First-principles data

| formula | system | functional | remark | atomic-sphere-projected spin magnetic moment of the chlorine at 10.26 fs into the trajectory [μ_B] | atomic-sphere-projected spin magnetic moment of the chlorine at 22.32 fs into the trajectory [μ_B] | atomic-sphere-projected spin magnetic moment of the chlorine at 36.21 fs into the trajectory [μ_B] | atomic-sphere-projected spin magnetic moment of the chlorine at 49.36 fs into the trajectory [μ_B] | atomic-sphere-projected spin magnetic moment of the chlorine at 67.1 fs into the trajectory [μ_B] | atomic-sphere-projected spin magnetic moment of the chlorine at 83.32 fs into the trajectory [μ_B] |
|---|---|---|---|---|---|---|---|---|---|
| initially bare Al(111), then modified (added Cl: 1.2 per nm²) | recoil ejection of Cl from the surface, kick along the outward normal to the Cl atom, which has 1 Cl-Al bond to the surface and is outermost, 0.83 nm² cell at 0 K, one trajectory after a recoil of 4.799 eV | r²SCAN molecular dynamics | the fragment may still share charge with the slab where its flight was stopped | 0.00 | 0.00 | 0.00 | 0.00 | 0.25 | 0.32 |